compound & case & functional & remark & log10 of the reaction probability per collision from the gas (300 °C, if the layer doesn't block it) \\
\hline
the reaction NH3* → NH2* + H* on Mo(110) precovered with 8.0 O per nm² & 1.12 nm² cell & harmonic transition-state theory on rev-vdW-DF2 & this method missed its lab check on clean surfaces' barriers; any barrier to entering the layer is left out & -1.3 \\
reaction Ru(EtCp)(dmpd)* → Ru(cyclo[C(CHCH3)CHCHCHCH])(dmpd)* + H* on Ru(0001) precovered with 5.0 O per nm² & 1.59 nm² cell, dmpd: 2,4-dimethylpentadienyl & harmonic transition-state theory on RPBE//rev-vdW-DF2 & the barrier may be too high, as the path starts above the reactants' lowest state; any barrier to entering the layer is left out; may be too fast, as any rise to the separated fragments isn't counted & -18.1 \\
reaction Rh(acac)(cod)* → Rh(cod)* + acac* on Rh(111) precovered with 5.1 H per nm² & 1.57 nm² cell, acac: acetylacetonate, cod: 1,5-cyclooctadiene & harmonic transition-state theory on RPBE//rev-vdW-DF2 & DFT didn't follow the whole path; an earlier saddle may be higher; may be too fast, as any rise to the separated fragments isn't counted & -14.2 \\